According to r²SCAN + T-matrix and Boltzmann transport, a P-on-Al substitution in sapphire (aluminum oxide) (charge -2, P relaxed off the site, no free-carrier scattering, 1e20 defects/cm³, averaged over directions) (remark: this method missed its lab check on dopants that give free carriers; the defect's scattering is probably a little low) has a relative decrease in lattice thermal conductivity κL at 300 K of 32 % and an added lattice thermal resistivity Δ(1/κL) at 300 K of 12 m K/kW.
According to PBEsol (partly with r²SCAN force constants) + T-matrix and Boltzmann transport, Sn on Ga's site in zinc-blende GaP in F-43m (charge +1, no free-carrier scattering, 1e20 defects/cm³) (remark: the same calculation in r2SCAN missed its lab check on dopants that give free carriers; the defect's scattering is probably a little low) has a relative decrease in lattice thermal conductivity κL at 300 K of 44 % and an added lattice thermal resistivity Δ(1/κL) at 300 K of 8.1 m K/kW.
According to PBEsol (partly with r²SCAN force constants) + T-matrix and Boltzmann transport, a Ga-on-Al substitution in B3 aluminum phosphide (neutral, 1e20 defects/cm³) (remark: the same calculation in r2SCAN missed its lab check) has a relative decrease in lattice thermal conductivity κL at 300 K of 36 % and an added lattice thermal resistivity Δ(1/κL) at 300 K of 6.9 m K/kW.
According to PBEsol (partly with r²SCAN force constants) + T-matrix and Boltzmann transport, a Sc-on-Ga substitution in gallium arsenide (neutral, 1e20 defects/cm³) (remark: the same calculation in r2SCAN missed its lab check; from a small supercell, whose images affect the defect strongly) has a relative decrease in lattice thermal conductivity κL at 300 K of 43 % and an added lattice thermal resistivity Δ(1/κL) at 300 K of 21 m K/kW.